Crystal; Symmetry; System; Theory; Remark; Result
rhombohedral Sb; R-3m; -1% biaxial strain in the (0001) plane; PBEsol; doubtful: the k-mesh, or the interpolation on it, may be too coarse; D(E) averaged from about 0.2 eV below to about 0.2 eV above EF 0.093 states/eV per atom
AgRh2Ru; #156; -; r2SCAN; -; "D(E) averaged from about 0.2 eV below to about 0.2 eV above EF 1.310 states/eV per atom; mean Fermi velocity ⟨vF⟩ 3.072 10⁵ m/s; Voigt–Reuss–Hill shear modulus 76.56 GPa; VRH-averaged elastic modulus E 205.6 GPa; elastic stiffness constant C11 377.6 GPa; elastic stiffness constant C12 156.4 GPa"